Calculated properties

amorphous In-Ga-Zn-O (In:Ga:Zn = 2:2:1), O atom (bonded to 2 In, 1 Ga and 1 Zn; 3.62 Å from the defect) at interstitial H (charge -1; as a hydroxyl; nearest metals Zn at 2.5 Å, Ga at 2.5 Å, In at 2.8 Å, Zn at 2.8 Å and In at 3.0 Å) by r²SCAN (remark: such values missed their lab check; a learned potential made the glass; metals trap two of the electrons, and in HSE06 such forms are almost never as stable as charge +1) -> ¹⁷O quadrupole coupling constant (C_Q) 5.73 MHz, electric field gradient asymmetry parameter 0.62
NH$_{3}$* dissociation to NH$_{2}$* + H* on N(CH$_{3}$)$_{2}$/Mo(110) with 2.7 N(CH$_{3}$)$_{2}$ species/nm², surface cell area 1.12 nm² by harmonic transition-state theory on optB88-vdW//rev-vdW-DF2 (remark: the same calculation in rev-vdW-DF2 missed its lab check on clean surfaces' barriers) -> log10(k$_{f}$/s⁻¹) at 200 °C 7.3, log10(k$_{f}$/s⁻¹) at 300 °C 8.1, log10(k$_{f}$/s⁻¹) at 400 °C 8.7, log10 of the reverse rate coefficient in s⁻¹ per surface site at 300 °C, for unit coverages of the reacting species -1.5
brookite TiO2 with 6 Hf for Ti in 8 formula units, one quasi-random cell, stress-free, space group Pc by r2SCAN+rVV10 (remark: not checked against measurements; the brookite cell's phonons weren't tested) -> mean Hf–X distance (X = bonded atom) 2.072 angstrom, Hf effective coordination number 5.9, mean Ti–X distance (X = bonded atom) 1.965 angstrom, Ti effective coordination number 5.8
gaseous WF4(OH), name: tetrafluoro(hydroxo)tungsten by binary-encounter-Bethe (BEB) theory on Hartree-Fock orbitals with an ωB97M-V threshold (remark: not checked against measurements; Hartree-Fock's electronic state may differ from DFT's) -> total electron-impact ionization cross section at the peak 8.76 Å², electron impact energy at maximum σ$_{ion}$ 118 eV
TaNF2 adsorbed on N-terminated ε-TaN(10-11) by rev-vdW-DF2 -> smallest bond length between Ta of the adsorbate and N of the surface 2.00 angstrom, nearest-neighbour distance from adsorbate Ta to surface Ta 2.75 angstrom, smallest bond length between F of the adsorbate and Ta of the surface 2.14 angstrom, smallest bond length between N of the adsorbate and Ta of the surface 2.08 angstrom, maximum Ta-F bond length within the adsorbate 2.10 angstrom, Ta–N bond distance in the adsorbate 1.97 angstrom
the aqueous cleavage of the Si-Si bond of Si(SiH3)2(OH)-SiH3 (a cluster model of silicon) by HF2⁻, 6 further explicit waters, etchant at 1 mol/L, an alternative to the lowest path found, associative path by ωB97M-V/C-PCM//B3LYP-D4 (remark: this method missed its lab check) -> maximum Gibbs energy rise from the reactants or any minimum to a later transition state at 25 °C 82.8 kJ mol⁻¹
HF$_{2}$⁻ attack on a Sn(OH)$_{3}$-OSn(OH)$_{3}$ cluster representing SnO$_{2}$ with Sn–O bond rupture in aqueous medium, 1 further explicit water, etchant at 1 mol/L, a path on which the metal first binds the new group by PBE0-D3(BJ)/SMD//B3LYP-D4 (remark: this method missed its lab check; includes the metal's uptake of water; the metal may hold too few waters; with so few waters the separated reactants lie too high, so the etchant seems too reactive; forms with a further bridge, which can be much lower, were left out) -> reactant-complex free energy at 25 °C, referenced to the free reactants -23.6 kJ mol⁻¹, relative Gibbs energy of TS1 (Sn-F formation, 25 °C, separated reactants taken as zero) -12.8 kJ mol⁻¹, G$_{rel}$ of the 1st intermediate (intact bond, new metal-bound group other than H2O, T = 25 °C, referenced to separated reactants) -47.0 kJ mol⁻¹, free energy of the hydrogen-transfer transition state TS2 with respect to the isolated reactants at 25 °C -40.2 kJ mol⁻¹, G$_{rel}$ of intermediate 2 after coordination of a new non-water ligand to the metal and before bond cleavage (25 °C, reference: separated reactants) -63.2 kJ mol⁻¹, ΔG(TS3) vs. separated reactants (Sn–F formation, H transfer, 25 °C) -45.0 kJ mol⁻¹
beta-Si$_{3}$N$_{4}$, oxygen-on-nitrogen substitution, N position 2c on the triad axis, defect with net charge +1 by GGA-PBEsol -> O-Si bond length (3 nearest Si atoms) 1.80 angstrom, longitudinal force constant Φ$_{L}$(O–Si) for the 3 Si atoms nearest to O 5.3 eV/Å²
gas-phase dissociative electron attachment e⁻ + Zr(NH2)2(NMe2) → Zr(NH2)2⁻ + NMe2 by B2GP-PLYP-D3(BJ)//ωB97X-D3(BJ) (remark: not checked against measurements; spin-contaminated) -> thermodynamic threshold (T = 0 K) 3.64 eV
the gas-phase dissociative ionization e⁻ + ZnMe(NMe2) → Zn(NMe2)⁺ + CH3 + 2 e⁻ by r2SCAN-D4//ωB97X-D3(BJ) (remark: not checked against measurements) -> thermodynamic threshold (T = 0 K) 10.17 eV
amorphous In-Zn oxide (In:Zn = 5:1), O atom (bonded to 4 In; 3.84 Å from the defect) at an O vacancy (charge 0; the missing O was bonded to 4 In; nearest metals In at 2.1 Å, In at 2.2 Å, In at 2.6 Å, In at 2.7 Å and Zn at 3.3 Å) by r²SCAN (remark: such values missed their lab check; a learned potential made the glass; the structure isn't a minimum in HSE06) -> ¹⁷O quadrupole coupling constant (C_Q) -2.73 MHz, electric field gradient asymmetry parameter 0.27
amorphous In-Ga-Zn-O (In:Ga:Zn = 3:1:1), O atom (bonded to 3 In at 2.01 to 2.15 Å), no defects, quench #4 by HSE06 on r2SCAN geometries (remark: such values missed their lab check; a learned potential made the glass) -> ¹⁷O quadrupole coupling constant (C_Q) 5.92 MHz